Calculated properties

Ca3MgN in Pm-3m by HSE12+SOC (remark: without LO-TO splitting) => top zone-centre optical mode 274 cm^-1